r²SCAN+rVV10 gives tetragonal Cu2ZnSiTe4(001) on a tetragonal LaOF(001) substrate an interface separation energy of 0.509 J/m2, a shortest film–substrate distance of 2.22 Å and a dipole potential step across the interface of -0.356 eV.